First-principles data

Within vdW-DF3-opt1, CoNiAs (110) (space group F-43m) (film 5.7 angstroms in thickness) is found to have a work function of 4.81 eV.
Within DFT (PBEsol), a film with its surfaces parallel to the (10-10) planes of Fe6Co5Ni (approx. thickness: 10 Å, orientation: {211} (parent cubic basis), substitution: Ru for outermost Fe) is found to have a largest spin moment on one atom of 2.817 μB.
Within HISS, Ge(Nb)[0] (6-fold site) in Nb3Ge2 (space group P4/mbm) (30-atom supercell) is found to have a density of states within about 0.4 eV of the Fermi level of 0.362 states/eV per atom.
Va(Ta)[0] (next to 1 Ni and 3 Ru) in Ta2RuNiSi2 (space group R3m) (24-atom simulation cell, with respect to the elemental phases) was studied in MS1 (remark: doubtful: it includes the strain energy of another functional's geometry), where its formation energy equals 3.09 eV.
Within PET-MAD-S 1.6 (machine-learned potential), Ca2CdAsSb (space group Cmc21) is found to have a formation energy of -1.04 eV/atom.
Hf2Ni4ZnGa (space group P-3m1) was studied in DFT (r2SCAN), where its density of states within about 0.2 eV of the Fermi level equals 0.626 states/eV per atom.
Within hybrid DFT (HSE06), Hf2Au2In (space group P42/mnm) is found to have a volume of 20.0 Å³/atom.
Within r2SCAN+D3(BJ), Cu(Te)[0] in YCu2Bi2Te2O4 (space group I4/mmm) (33-atom simulation cell, with respect to the elemental phases) is found to have a formation energy of 2.59 eV.
RbBrF6 (11-20) (space group R-3m) (film 3.9 angstroms in thickness) was studied in TASK, where its ionization potential equals 8.15 eV.
Within optB88-vdW, a neutral Si vacancy (next to 3 Zn) in La2CuZnSi2 (space group P-6m2) (24-atom cell) is found to have a density of states within about 0.4 eV of the Fermi level of 0.759 states/eV per atom.
In substituting for Ga (site 1 of 3) in FeGa (space group R-3m) (1 in 13) was studied in HISS, where its density of states within about 0.4 eV of the Fermi level equals 0.185 states/eV per atom, its spin polarisation near the Fermi level equals -24.58 %, its net spin moment of the cell equals 31.77 μB and its largest spin moment on one atom equals 2.870 μB.
Within optPBE-vdW, pyrochlore Y2Ir2O7 is found to have a density of states within about 0.4 eV of the Fermi level of 0.434 states/eV per atom.
La2CrFeB8 (space group Amm2) was studied in DFT (r2SCAN), where its density equals 6.042 g/cm³, its mean distance to the nearest neighbour equals 1.998 Å, its lattice constant a equals 3.565 Å, its lattice constant b equals 9.580 Å, its lattice constant c equals 7.598 Å and its mean distance from Cr to its 11 nearest neighbours equals 2.350 Å.
Within r2SCAN+rVV10, a sheet of CaTlTeI (space group R3m) (1 layer) (remark: doubtful) is found to have an ionization potential of 6.28 eV.
Within DFT (LDA), HfCrRuAl (space group F-43m) (remark: doubtful: the moment doesn't fit the electron count, so bands are partly filled on this k-mesh) is found to have a largest spin moment on one atom of 2.654 μB.
Zr(Ti)[0] (site 1 of 2) in ZrTi4N2 (space group R-3m) (28-atom simulation cell, with respect to the elemental phases) was studied in MACE-MPA-0 (machine-learned potential), where its formation energy equals 0.52 eV.
Within hybrid DFT (HSE06), InAlSeS (space group Pnma) is found to have a calculated band gap of 0.99 eV.
Within HISS, Nb4GaSb2 (101) (space group I4/mcm) (film 8.9 angstroms in thickness) is found to have a density of states within about 0.2 eV of the Fermi level of 0.413 states/eV per atom.
Within HSE03, Hf(Np) in rock-salt NpN (1 out of 16) is found to have a net spin moment of the cell of 51.09 μB and a largest spin moment on one atom of 2.886 μB.
Sb(Mg) in MgPb3S4 (space group C2/m) (1 out of 6) was studied in PET-OMat-S (machine-learned potential), where its substitution energy equals 2.44 eV.
P substituting for N (next to 4 Al) in ScAl3N4 (space group Amm2) (1 in 32) was studied in optB88-vdW, where its calculated widest gap near the Fermi level equals 2.425 eV and its calculated gap between filled and empty levels equals 2.425 eV.
Li6AsSb (space group P-6m2) was studied in DFT (r2SCAN), where its volume equals 17.8 Å³/atom.
Pb8Se3Te5 (space group P-4m2) was studied in hybrid DFT (HSE06), where its calculated widest gap near the Fermi level equals 0.750 eV and its calculated gap between filled and empty levels equals 0.750 eV.
Within HSE06+D3, an atomically thin sheet of BiSeBr (space group P63mc) (thickness of 4 layers) (remark: doubtful) is found to have an electron affinity of 5.81 eV.